According to PET-MAD, anharmonic (SCPH), static frequency at 300 K, on a structure that the potential relaxed and DFT didn't, Cs$_3$(P$_2$O$_2$F$_{10}$)(PF$_6$) (P$\bar{1}$) (temperature: 300) has a static frequency of the lowest optical mode at Γ at 300 K by SCPH in a learned potential of 8 cm⁻¹. According to PET-MAD, anharmonic (SCPH), static frequency at 300 K, on a structure that the potential relaxed and DFT didn't, indium triiodide (InI$_3$) (P$\bar{3}$) (temperature: 300) has a static frequency of the lowest optical mode at Γ at 300 K by SCPH in a learned potential of 18 cm⁻¹.